DFT results

gaseous Mo(CH3CH(CH3)O)Cl3 by ωB97X-D3(BJ) -> dipole moment 4.53 D
gaseous Zn(NEt2)2, name: bis(diethylamido)zinc by ωB97M-V without VV10//ωB97X-D3(BJ) -> dipole moment 0.00 D
gaseous Ti(SiCl2I)I3 by ωB97X-D3(BJ) (remark: a species has a lower, rearranged form) -> dipole moment 2.03 D
gaseous RhF(NH2), name: amidofluororhodium by ωB97M-V without VV10//ωB97X-D3(BJ) (remark: a ground state's spin is unsure) -> dipole moment 3.73 D
pair of neutral Au and Tl atoms in vacuum, positive sign corresponds to δ+ on Tl, lowest electronic state obtained by scalar-relativistic r2SCAN -> dipole at 1.6 Å internuclear separation 0.43 D, dipole at 1.8 Å internuclear separation 0.61 D, dipole at 2 Å internuclear separation 0.97 D, dipole at 2.2 Å internuclear separation 1.51 D, dipole at 2.4 Å internuclear separation 2.22 D
pair of neutral Fe and Zr atoms in vacuum, positive sign corresponds to δ+ on Zr, lowest electronic state obtained by scalar-relativistic r2SCAN -> dipole at 0.25 Å internuclear separation 6.47 D, dipole at 0.3 Å internuclear separation 4.05 D, dipole at 0.35 Å internuclear separation 3.60 D, dipole at 0.4 Å internuclear separation 2.40 D, dipole at 0.45 Å internuclear separation 0.92 D, dipole at 0.5 Å internuclear separation 0.03 D
an isolated pair of neutral C and Tl atoms, lowest electronic state found, positive if the Tl end is positive by scalar-relativistic r2SCAN -> dipole at 1.8 Å internuclear separation 1.60 D, dipole at 2 Å internuclear separation 2.14 D
gaseous Sb(NHtBu)3 by PBE0-D3(BJ) -> dipole moment 1.16 D, HOMO eigenvalue -6.10 eV, calculated frontier orbital energy gap 5.81 eV, E$_{ZPE}$ 1085.5 kJ mol⁻¹, entropy at 298 K and standard pressure 649 J/(mol K), calculated harmonic wavenumber of the strongest IR absorption band 3115 1/cm
gaseous [Li(OH)]2 by PBE0-D3(BJ) -> dipole moment 0.01 D, HOMO eigenvalue -6.75 eV, calculated frontier orbital energy gap 6.34 eV, E$_{ZPE}$ 76.9 kJ mol⁻¹, entropy at 298 K and standard pressure 279 J/(mol K), calculated harmonic wavenumber of the strongest IR absorption band 724 1/cm
gaseous InF2, name: indium difluoride by ωB97M-V without VV10//ωB97X-D3(BJ) -> dipole moment 3.33 D
pair of neutral V and Pt atoms in vacuum, positive sign corresponds to δ+ on Pt, lowest electronic state obtained by scalar-relativistic r2SCAN -> dipole at 1.3 Å internuclear separation 0.37 D, dipole at 1.4 Å internuclear separation 0.06 D, dipole at 1.5 Å internuclear separation -0.23 D, dipole at 1.6 Å internuclear separation -0.55 D, dipole at 1.8 Å internuclear separation -1.54 D, dipole at 2 Å internuclear separation -2.95 D
gaseous CS, name: carbon monosulfide by ωB97M-V without VV10//ωB97X-D3(BJ) -> dipole moment 2.02 D
pair of neutral Mg and La atoms in vacuum, positive sign corresponds to δ+ on La, lowest electronic state obtained by scalar-relativistic r2SCAN -> dipole at 0.25 Å internuclear separation -1.01 D, dipole at 0.3 Å internuclear separation -1.47 D, dipole at 0.35 Å internuclear separation -2.22 D, dipole at 0.4 Å internuclear separation -3.17 D, dipole at 0.45 Å internuclear separation -1.33 D, dipole at 0.5 Å internuclear separation -0.40 D
pair of neutral Ni and Ta atoms in vacuum, positive sign corresponds to δ+ on Ta, lowest electronic state obtained by scalar-relativistic r2SCAN -> dipole at 0.8 Å internuclear separation 2.68 D, dipole at 0.9 Å internuclear separation 2.74 D, dipole at 1 Å internuclear separation 2.65 D, dipole at 1.1 Å internuclear separation 2.52 D, dipole at 1.2 Å internuclear separation 2.46 D, dipole at 1.3 Å internuclear separation 1.22 D
gaseous SnCl3(StBu) by PBE0-D3(BJ) -> dipole moment 4.02 D, HOMO eigenvalue -7.72 eV, calculated frontier orbital energy gap 5.18 eV, E$_{ZPE}$ 334.6 kJ mol⁻¹, entropy at 298 K and standard pressure 497 J/(mol K), calculated harmonic wavenumber of the strongest IR absorption band 1181 1/cm
pair of neutral Be and Ir atoms in vacuum, positive sign corresponds to δ+ on Ir, lowest electronic state obtained by scalar-relativistic r2SCAN -> dipole at 1.6 Å internuclear separation -0.35 D